According to r²SCAN, PuPt5 (R3m) has an energy of formation of -0.65 eV per atom. In experiments on PuPt5 (phase not stated), the formation enthalpy is -265 kJ/mol (298 K, Knudsen effusion mass spectrometry).
According to GGA-PBEsol, Ta2Nb2SiC2 (R3m) (-1.2% biaxial strain in the (0001) plane) has a volume of 13.6 Å³ per atom.